Formula  Space group  Case  Functional  Remark  Result
Q³ α-cristobalite SiO2(101) surface (4.9 SiOH nm⁻²)  -  band of the O-H stretch of weakly hydrogen-bonded OH bonded to Si (2 modes per cell) at the reacting site before the step B-O-H* + HfCl4 → B-O-HfCl3* + HCl (earlier: BCl3 binds at O-H and loses Cl as HCl, then H2O replaces the grafted group's Cl with OH, releasing HCl (twice)), in-plane cell area of 1.6 nm²  rev-vdW-DF2  such values missed their lab check in r2SCAN+rVV10  intensity-weighted mean harmonic frequency 3606 cm^-1
Al2 As1 Sb1  P-4m2  point defect Ge(Sb), ordered alloy, elemental reference states for all atomic chemical potentials  HSE06 hybrid DFT  not converged with the cell's size; not checked against measurements  formation energy at the VBM for charge state 0 1.29 eV
a free-standing (101) film of 5 cation layers cut from polar orthorhombic (Pca21) ZrO2  -  polar axis c, bare  one-shot HSE06 on r²SCAN+rVV10 orbitals and geometries  not checked against measurements  ΔE_bulk of the parent phase relative to the m-phase (P21/c) 62.4 meV per cation
hydroxylated wz-ZnO(0001) with 5.6 bridging OH per nm²  -  reaction OH* + H2S → SH* + H2O (surface group's replacement), A = 1.08 nm² per surface cell  RPBE//r²SCAN+rVV10  not checked against measurements; the polar slab has an unscreened field  adsorption energy before reaction (negative if bound) 0.21 eV; energy of reaction from isolated reactants to isolated products, at the best site identified -0.64 eV
diamond cubic silicon  Fd-3m  (Ni(i) + Ga(Si)) complex, ground-state configuration in each charge state  DD-r²SCAN  -  algebraically smallest eigenvalue of P_ij, the elastic dipole tensor, in the -1 charge state with E_F at the valence-band edge (positive if the crystal expands) 3.2 eV; P_2 (principal elastic dipole components ordered P_1 ≤ P_2 ≤ P_3, positive = expansive), q = -1, E_F = E_VBM 3.2 eV; elastic dipole tensor, max. principal value (q = -1, E_F at VBM, > 0 for expansion) 5.0 eV
hexagonal gallium(III) nitride  -  (O(N) + Mn(Ga)) complex, charge 0, spin 5/2, about Cs symmetry, nucleus: Ga with 4 N at 1.91 to 1.96 Å, 3.16 Å from the atom with the most spin, mean of 2 alike  r²SCAN on HSE06 geometries  -  nuclear quadrupole coupling constant (NQCC) of gallium-69 -8.78 MHz; Voronoi atomic spin population ρ 0.010 electrons
In-Ga-Zn oxide (amorphous, 1:2:1 metal atomic ratio)  -  O atom (bonded to 2 Ga and 1 Zn at 1.84 to 2.14 Å), pristine, quenched model 6  r²SCAN with semicore states  such values missed their lab check; a learned potential made the glass; the sign means little, as η is near 1  nuclear quadrupole coupling constant C_Q of ¹⁷O -4.63 MHz
Ge(111) with one H on every top Ge atom after H→Br exchange of 4.8 per nm²  -  removal of one surface atom as GeBr2(g), surface area of 1.25 nm² per cell  r²SCAN+rVV10  not checked against measurements; an upper bound  ΔE_rem (minimum over sites found, any ligands supplied by the surface) 4.23 eV